Calculated properties

[PET-MAD-S 1.6 (machine-learned potential)] molybdenum phosphide [#194], (11-20) slab, film thickness 6.4 Å: surface formation energy = 2.2 J/m^2
[PBE] Heusler TiRu2Al [Fm-3m], Hf substituting for Ti, 1 in 8 (remark: doubtful): electronic DOS in a window of about ±0.4 eV centered on the Fermi energy = 0.728 states/eV per atom
[HSE06@PBE] CuPt-ordered InP0.5As0.5, (11-20) slab, film thickness 8.5 Å: theoretical Eg = 1.7 eV
[PBE+D3(BJ)] fcc calcium [#225]: electronic DOS in a window of about ±0.2 eV centered on the Fermi energy = 1.243 states/eV per atom
[rev-vdW-DF2] ordered Sn0.25Ge0.75Se0.75Te0.25 [#6], point defect P(Se) (next to 3 Ge), 8.33% P doping: a = 4.441 Å, cell length b = 3.994 Å, cell length c = 11.40 Å, mean dopant–neighbour distance over the 3 closest atoms = 2.450 Å, atomic volume change ΔΩ/Ω0 = -1.797 %
[PBEsol] HgP4 [P21/c], (010) surface, 13.0 Å film: theoretical minimum direct energy gap = 0.466 eV
[PBE] wurtzite cadmium selenide [#186], (10-10) slab, film thickness 14.9 Å: EA = 4.5 eV [experiment: CdSe (wurtzite, P63mc): electron affinity = 4.95 eV (300 K)]
[TPSS] ordered Ga0.5Al0.5P [#156], (11-20) slab, film thickness 5.8 Å: EA = 4.5 eV
[PBEsol] Mn2CoAu [P4/mmm], (110) surface, 4.2 Å film (remark: not the ground state): surface formation energy = 1.9 J/m^2
[PBE] ordered Cd0.25Zn0.75S [#156]: a = 3.919 Å, cell length c = 12.94 Å
[PET-OMAD-S (machine-learned potential)] Nb8C3N3 [#21]: formation energy from the elements = -0.9 eV atom⁻¹
[PBEsol] ordered Ga0.5In0.5As0.5Sb0.5 [#160], (11-20) slab, film thickness 8.8 Å: surface formation energy = 0.4 J/m^2
[PBEsol] ordered In0.4Ga0.6P0.2As0.8 [#119]: elastic constant C33 = 99.98 GPa, elastic constant C44 = 46.19 GPa, Poisson's ratio (Hill) = 0.266, empirically predicted hardness HV = 5.479 GPa, longitudinal sound velocity vl (polycrystalline) = 4.651 km s⁻¹, polycrystalline shear wave velocity = 2.626 km s⁻¹
[PBE] GeSiN2O [#9], (010) slab, film thickness 5.7 Å: ionisation energy = 6.4 eV
[PBEsol] Pt3S3Te2Se, 2D sheet (remark: doubtful: it includes the strain energy of another functional's geometry): mixing enthalpy ΔH_mix with respect to PtSSe and PtSTe in the same 2D structure = -2.749 meV/atom
[PBE] YRe2SiC [#63]: average volume per atom = 16 Å³/atom